Calculated properties

- Sc₆As₂S (space group No. 12), (110) slab, thickness t = 3.5 Å: LDA work function φ 3.1 eV
- VPd₃ (space group No. 221), Ni_Pd, substitution level 1/24: PBEsol density of states within about 0.4 eV of the Fermi energy 1.002 states/eV per atom, spin polarization ratio near the Fermi energy 76.80 %, net spin magnetisation per cell 9.504 μB, largest on-site spin moment 1.393 μB
- ScGaO₃ (space group No. 146), Gaᵢ[0], 40-atom supercell, elemental reference states: PBEsol formation energy 3.4 eV
- Ta₅Ru₆Pt (space group No. 71): MACE-MPA-0 (machine-learned potential) (remark: without LO-TO splitting) ω_max(Γ) 226 cm⁻¹
- Pt₃Au (space group No. 221), Fe_Au, substitution level 1/8: PBEsol density of states within about 0.4 eV of the Fermi energy 1.021 states/eV per atom, spin polarization ratio near the Fermi energy -6.73 %, net spin magnetisation per cell 4.742 μB, largest on-site spin moment 3.250 μB
- BaIn₂Ga (space group No. 38), (010) slab, thickness t = 12.6 Å: HSE06 work function φ 3.4 eV
- ScCo6Ge6 (space group P6/mmm), (10-11) surface, 7.5 Å film: r2SCAN+rVV10 density of states within about 0.2 eV of the Fermi energy 0.731 states/eV per atom
- Y₂Rh₃PdGa₄ (space group No. 21), La_Y, substitution level 1/6: HSE06 (remark: doubtful: it includes the strain energy of another functional's geometry) substitution energy 0.0 eV
- CuHg₂GaSe₄ (space group No. 121), V_Se[0], 32-atom supercell: HSEsol computed width of the largest electronic gap close to EF 1.024 eV, computed E_LUMO − E_HOMO 1.024 eV
- Pb₄Sn₂S₃Te₃ (space group No. 156): HSE06 computed width of the largest electronic gap close to EF 0.477 eV, computed E_LUMO − E_HOMO 0.477 eV
- La₂Ni₄P₃ (space group No. 119), (100) slab, thickness t = 5.9 Å: r2SCAN surface energy 1.5 J/m²
- Nb₈ReN₉ (space group No. 160), well-separated dopants: PBEsol (remark: doubtful: the cell, or its vacuum, may be too small for this result) pair association energy (negative favors association) 0.478 eV
- La₂Ir₅B₄ (space group No. 69), Co_Ir (site 2 of 3), substitution level 1/15: OFR2 (remark: doubtful: it includes the strain energy of another functional's geometry) substitution energy 0.6 eV
- MgNiP (space group No. 194), Te_P, substitution level 1/8: r2SCAN density of states within about 0.4 eV of the Fermi energy 0.429 states/eV per atom
- Cs₅AgO₂Te (space group No. 123), Te_Ag[0], 36-atom supercell, elemental reference states: SevenNet-0 (machine-learned potential) formation energy -0.9 eV
- La₆IrRhO₁₄ (space group No. 12): PBEsol (remark: doubtful) excess enthalpy over a mechanical mixture of Cmcm La₃IrO₇ and Cmcm La₃RhO₇ -8.433 meV/atom, Poisson's ratio from the Hill-averaged bulk and shear moduli 0.293, longitudinal sound velocity vl (polycrystalline) 5.237 km/s, S-wave velocity of the polycrystalline material 2.833 km/s, elastic-constant Debye temperature TD 389.5 K
- Sr₆SeTe₅ (space group No. 12): revPBE0 computed band-gap energy 3.2 eV
- W₃B₄ (space group No. 71): PBEsol computed band-gap energy 0.0 eV
- SrPd₂GaSi (space group No. 129), In_Si, substitution level 1/8: r2SCAN+rVV10+SOC density of states within about 0.4 eV of the Fermi energy 0.491 states/eV per atom
- BaB₂SnO₆ (space group No. 148), Pb_Sn, substitution level 1/4: HSEsol computed width of the largest electronic gap close to EF 4.282 eV, computed E_LUMO − E_HOMO 4.282 eV
- β-CuCNS (space group No. 186), Si_N, substitution level 1/8: r2SCAN substitution energy 3.4 eV
- Ac2NOCl (space group P3m1): r2SCAN lattice parameter a 4.232 angstrom, unit cell dimension c 7.555 angstrom
- zinc orthosilicate (space group No. 121), (101) slab, thickness t = 8.1 Å: PBEsol surface energy 0.7 J/m²
- TaTiV₂Si₂ (space group No. 99): PBEsol density of states within about 0.4 eV of the Fermi energy 0.506 states/eV per atom